MgZn$_3$O$_4$ [#186]
functional: an optimally tuned hybrid (PBE-based, with a spin-orbit correction)
calculated excess of the least direct gap over the band gap, by the optimally tuned hybrid: 0.00 eV